First-principles data

Calculations on a (110)-oriented tetragonal TiMo2 surface (I4/mmm, #139) (11.0 Å film) with DFT-r2SCAN yield a mean nearest-neighbour distance of 2.640 Å, a geometric slab thickness excluding atomic radii of 8.736 Å and a shortest interatomic distance d_min of 2.581 Å.
Calculations on a (100)-oriented tetragonal NbRhPtCu surface (I-4m2, #119) (3.9 Å film) with DFT-r2SCAN yield a mean nearest-neighbour distance of 2.552 Å, a geometric slab thickness excluding atomic radii of 2.635 Å and a shortest interatomic distance d_min of 2.434 Å.
Calculations on a (100)-oriented tetragonal UCoP2 surface (P4/nmm, #129) (3.7 Å film) with DFT-PBEsol yield a mean nearest-neighbour distance of 2.312 Å, a geometric slab thickness excluding atomic radii of 2.907 Å and a shortest interatomic distance d_min of 2.162 Å.
With DFT-r2SCAN, we obtain for a (010)-oriented monoclinic Zr3Zn4In2 surface (C2/m, #12) (4.4 Å film) a mean nearest-neighbour distance of 2.819 Å, a geometric slab thickness excluding atomic radii of 3.209 Å and a shortest interatomic distance d_min of 2.726 Å.
With DFT-r2SCAN, we obtain for the (311) surface of α′-Ag3In (Pm-3m) (3.7 Å film) a mean nearest-neighbour distance of 2.830 Å, a geometric slab thickness excluding atomic radii of 2.858 Å and a shortest interatomic distance d_min of 2.815 Å.
With DFT-r2SCAN, we obtain for a (110)-oriented cubic Cs2TlMnCl6 surface (Fm-3m, #225) (7.5 Å film) a mean nearest-neighbour distance of 2.676 Å, a geometric slab thickness excluding atomic radii of 6.500 Å and a shortest interatomic distance d_min of 2.278 Å.
With DFT-PBEsol, we obtain for a (001) film of Hf2Zn3 (about 8 Å thick, with Hg for the outermost Zn) a mean nearest-neighbour distance of 2.694 Å, a thickness t measured between outermost atomic centres of 7.461 Å and a distance from a substituent to the closest unsubstituted atom of the slab of 2.804 Å.
With DFT-HSE06, we obtain for the (010) surface of Ca2ScSbO6 (P21/c) (11.3 Å film) a mean nearest-neighbour distance of 2.023 Å, a geometric slab thickness excluding atomic radii of 10.36 Å and a shortest interatomic distance d_min of 1.887 Å.
With DFT-r2SCAN, we obtain for a (110)-oriented tetragonal LaYAl2 surface (P4/mmm, #123) (10.3 Å film) a mean nearest-neighbour distance of 3.133 Å, a geometric slab thickness excluding atomic radii of 8.576 Å and a shortest interatomic distance d_min of 3.076 Å.
With HSE06+D3, we obtain for an isolated sheet of triclinic GaSe2 (P-1, #2) (2 layers) a mean nearest-neighbour distance of 2.378 Å, a thickness t measured between outermost atomic centres of 8.351 Å and an average layer spacing d_avg of 5.426 Å.
With DFT-PBEsol, we obtain for a film, in (100) orientation, of AuGeTe4 (about 10 Å thick (on the ordered crystal's own axes), with Se for the outermost Te) a mean nearest-neighbour distance of 2.659 Å, a thickness t measured between outermost atomic centres of 7.700 Å and a distance from a substituent to the closest unsubstituted atom of the slab of 2.507 Å.
With DFT-PBEsol, we obtain for a (001)-oriented monoclinic PdNi4 surface (C2/m, #12) (5.3 Å film) a mean nearest-neighbour distance of 2.427 Å, a geometric slab thickness excluding atomic radii of 4.158 Å and a shortest interatomic distance d_min of 2.414 Å.
Calculations on a (110)-oriented tetragonal lanthanum antimonide surface (P4/mmm, #123) (11.7 Å film) with DFT-r2SCAN yield a mean nearest-neighbour distance of 3.383 Å, a geometric slab thickness excluding atomic radii of 9.117 Å and a shortest interatomic distance d_min of 3.324 Å.
Calculations on an isolated sheet of orthorhombic NbO2I (Pnma, #62) (1 layer) with r2SCAN+D3(BJ) yield a mean nearest-neighbour distance of 2.143 Å, a thickness t measured between outermost atomic centres of 7.340 Å, an a-axis lattice constant of 3.759 Å and a b-axis lattice constant of 3.918 Å.
Calculations on a (100)-oriented orthorhombic La3B4 surface (Immm, #71) (4.8 Å film) with DFT-r2SCAN yield a mean nearest-neighbour distance of 2.051 Å, a geometric slab thickness excluding atomic radii of 3.954 Å and a shortest interatomic distance d_min of 1.589 Å.
Calculations on a (001)-oriented tetragonal Ba2TaO4 surface (I4/mmm, #139) (13.3 Å film) with DFT-r2SCAN yield a mean nearest-neighbour distance of 2.229 Å, a geometric slab thickness excluding atomic radii of 10.84 Å and a shortest interatomic distance d_min of 1.953 Å.
With DFT-r2SCAN, we obtain for a (11-20)-oriented monoclinic HgP2 surface (Cm, #8) (10.0 Å film) a mean nearest-neighbour distance of 2.404 Å, a geometric slab thickness excluding atomic radii of 8.255 Å and a shortest interatomic distance d_min of 2.144 Å.
With DFT-r2SCAN, we obtain for the (010) surface of ZrWMoN2 (Cc) (10.4 Å film) a mean nearest-neighbour distance of 2.085 Å, a geometric slab thickness excluding atomic radii of 9.668 Å and a shortest interatomic distance d_min of 1.978 Å.
Calculations on a (001)-oriented orthorhombic Pd8InGa2 surface (Immm, #71) (12.1 Å film) with DFT-r2SCAN yield a mean nearest-neighbour distance of 2.588 Å, a geometric slab thickness excluding atomic radii of 10.29 Å and a shortest interatomic distance d_min of 2.493 Å.
With DFT-r2SCAN, we obtain for a (10-10)-oriented hexagonal MgYTl surface (P-62m, #189) (6.5 Å film) a mean nearest-neighbour distance of 2.957 Å, a geometric slab thickness excluding atomic radii of 5.039 Å and a shortest interatomic distance d_min of 2.879 Å.
Calculations on a (10-10)-oriented trigonal AgAl5 surface (P-3m1, #164) (12.4 Å film) with DFT-r2SCAN yield a mean nearest-neighbour distance of 2.753 Å, a geometric slab thickness excluding atomic radii of 11.48 Å and a shortest interatomic distance d_min of 2.717 Å.
Calculations on a (11-20)-oriented rhombohedral Mg2BiN surface (R-3m, #166) (6.6 Å film) with DFT-r2SCAN yield a mean nearest-neighbour distance of 2.307 Å, a geometric slab thickness excluding atomic radii of 4.890 Å and a shortest interatomic distance d_min of 1.987 Å.
With DFT-r2SCAN, we obtain for a (110)-oriented tetragonal Pd5Zn4Al surface (P4/mmm, #123) (4.4 Å film) a mean nearest-neighbour distance of 2.578 Å, a geometric slab thickness excluding atomic radii of 2.407 Å and a shortest interatomic distance d_min of 2.545 Å.
Calculations on a (001)-oriented epsilon-dititanium nitride surface (6.0 Å film) with DFT-r2SCAN yield a mean nearest-neighbour distance of 1.974 Å, a geometric slab thickness excluding atomic radii of 4.475 Å and a shortest interatomic distance d_min of 1.885 Å.